DFT results

CuIrLi4 in I422, tetragonal by HSE -> formation energy -0.02 eV atom⁻¹
TiW in Fd-3m, cubic by GGA-PBEsol -> formation energy -0.04 eV atom⁻¹
AgGa3Li2O6 in C2/m, monoclinic by GGA-PBEsol -> formation energy -1.65 eV atom⁻¹
Li2ScBiTe4 in P2/m by SCAN (remark: doubtful: it includes the strain energy of another functional's geometry) -> formation energy -0.90 eV atom⁻¹
BaBiO6P in P312, trigonal by MS-PBEl -> formation energy -1.73 eV atom⁻¹
Au2MgTi in P63/mmc, hexagonal by vdW-DF (remark: doubtful: it includes the strain energy of another functional's geometry) -> formation energy -0.33 eV atom⁻¹
HfO2Zr3 in C2/m, monoclinic by SevenNet-0 (machine-learned potential) (remark: doubtful: it relaxed to a cell whose proportions differ from the given one's by over 8%) -> formation energy -1.77 eV atom⁻¹
C2TaTi in Pmmn, orthorhombic by SG4 -> formation energy -0.84 eV atom⁻¹
La3OSc in Pm-3m, cubic by r²SCAN -> formation energy -1.26 eV atom⁻¹
AsBaGeRh2 in I4mm, tetragonal by GGA-PBEsol -> formation energy -0.81 eV atom⁻¹
O7Pb2Sb2 in Imma, orthorhombic by r²SCAN -> formation energy -1.50 eV atom⁻¹
VMoSiGe3 in Cm by DFT-LDA (remark: doubtful: it includes the strain energy of another functional's geometry) -> formation energy -0.27 eV atom⁻¹
BaCu2Sb2Sr in Imm2, orthorhombic by r2SCAN+SOC (remark: doubtful: it includes the strain energy of another functional's geometry) -> formation energy -0.83 eV atom⁻¹
Al2Ta3 in P4/mbm, tetragonal by MS0 (remark: doubtful: it includes the strain energy of another functional's geometry) -> formation energy -0.18 eV atom⁻¹
CdTiTeO6 in P312 by HSE -> formation energy -1.78 eV atom⁻¹
C2Si3 in Cm by GGA-PBEsol -> formation energy 0.45 eV atom⁻¹
Cu3PtRh2 in Amm2, orthorhombic by r²SCAN -> formation energy 0.02 eV atom⁻¹
Al3As2Sb in I-4m2, tetragonal by PET-OMat-S+D3(BJ) (machine-learned potential) -> formation energy -0.27 eV atom⁻¹
Al2Cu2S3Se in C2, monoclinic by r2SCAN+D3(BJ)-ATM -> formation energy -0.95 eV atom⁻¹
LiNbRhTl in F-43m, cubic by PET-OMat-S (machine-learned potential) -> formation energy -0.15 eV atom⁻¹
Ti2TaW3 in P3m1 by r²SCAN -> formation energy -0.05 eV atom⁻¹
La2SiZn in Fm-3m, cubic by BLYP -> formation energy -0.41 eV atom⁻¹
GePtS2Se in C2/m, monoclinic by optB88-vdW -> formation energy -0.41 eV atom⁻¹
Bi2NOSc4Zr2 in I4/mmm, tetragonal by DFT-LDA -> formation energy -1.34 eV atom⁻¹
P3S2TeY6 in C2/m, monoclinic by HSE -> formation energy -1.98 eV atom⁻¹
F6HgNi in R-3, rhombohedral by r²SCAN -> formation energy -1.70 eV atom⁻¹
Sc2SnO in R-3m by HSE (remark: doubtful: it includes the strain energy of another functional's geometry) -> formation energy -1.72 eV atom⁻¹
MgHg2Zn2S5 in Imm2 by PET-OMAD-S (machine-learned potential) -> formation energy -0.67 eV atom⁻¹
CaCu2ScSn2 in P-3m1, trigonal by r²SCAN -> formation energy -0.54 eV atom⁻¹
NbNiTi in I4mm, tetragonal by RPA@r2SCAN -> formation energy -0.17 eV atom⁻¹
AuNi2Y3 in P4/mmm, tetragonal by DFT-LDA (remark: doubtful: it includes the strain energy of another functional's geometry) -> formation energy -0.54 eV atom⁻¹
AgAs2Bi2Hg in Pm, monoclinic by PET-OMat-S (machine-learned potential) -> formation energy 0.12 eV atom⁻¹